CaGa4 (I4/mmm) by r²SCAN → daylight transmittance at a film thickness of 10 nm 13 %
fluorite-type AuGa2 by r²SCAN → daylight transmittance at a film thickness of 10 nm 16 %, 633 nm reflectivity contrast between light polarizations 0 points, ωp,mid/ωp,max (principal values) 1
Ca1 Cu2 Ge2 (I4/mmm) by r²SCAN → daylight transmittance at a film thickness of 10 nm 42 %, 800 nm reflectivity contrast between light polarizations 19 points, ωp,mid/ωp,max (principal values) 0.79